r²SCAN gives Li₂MnP in #129 a maximum local magnetic moment of 3.48 Bohr magnetons, a magnetization of 0.00 T, an absolute spin polarisation at the Fermi level of 0.0 % and an E(lowest non-FM order) − E(FM) of -331 meV per magnetic atom.